Calculated properties

Substitutional Cd on the Ge site in α-quartz GeO₂ [P3₁21] (x_Cd = 16.7%) was studied in DFT-r2SCAN, where its cell length a equals 4.952 angstrom, its cell parameter along the c axis equals 6.197 angstrom, its mean dopant–neighbour distance over the 4 closest atoms equals 2.173 angstrom and its volumetric strain based on volume per atom equals 6.802 %.
Within DFT-r2SCAN, Hg substituting for Au in KAuC2 [P4/mmm] (1 in 8) is found to have a cell length a of 4.232 angstrom, a cell parameter along the c axis of 5.192 angstrom, a mean dopant–neighbour distance over the 2 closest atoms of 1.989 angstrom and a volumetric strain based on volume per atom of -0.950 %.
Within DFT-r2SCAN, O substituting for N (site 2 of 8) in HfW3Mo4N8 [Pm] (1 in 16) is found to have a cell length a of 5.023 angstrom, a unit-cell parameter b of 2.880 angstrom, a cell parameter along the c axis of 11.41 angstrom, a mean dopant–neighbour distance over the 6 closest atoms of 2.280 angstrom and a volumetric strain based on volume per atom of 0.253 %.
Within DFT-r2SCAN, SrPd₃P [C2/m] is found to have a cell length a of 8.373 angstrom, a unit-cell parameter b of 8.371 angstrom and a cell parameter along the c axis of 5.298 angstrom.